{"formula": "AlNaSi", "case": "(100)-oriented film, ≈8-Å-thick layer", "xc": "DFT-LDA", "remark": "doubtful: the gap is so narrow that the bands may be crossed or inverted", "computed min. direct gap [eV]": 0.057}
{"formula": "Co3Fe5", "sg": "No. 229", "case": "neutral Fe vacancy (V_Fe) (next to 8 Fe), supercell size: 32 atoms", "xc": "DFT-LDA", "average DOS within approximately ±0.4 eV of the Fermi level [states/eV per atom]": 0.886, "spin polarisation in the vicinity of the Fermi level [%]": -43.63, "M_tot per cell [Bohr magnetons]": 69.16, "maximum local spin moment [Bohr magnetons]": 2.608}
{"formula": "LaNb2O8Y", "sg": "No. 5", "case": "neutral La antisite on the Nb site (La_Nb) (site 2 of 2), supercell size: 24 atoms", "xc": "GGA-PBE", "M_tot per cell [Bohr magnetons]": 2, "maximum local spin moment [Bohr magnetons]": 0.446}
{"formula": "(111) L12 Pd3Sc surface", "sg": "No. 221", "case": "6.8 Å thick film", "xc": "GGA-PBEsol", "average DOS within approximately ±0.2 eV of the Fermi level [states/eV per atom]": 0.646}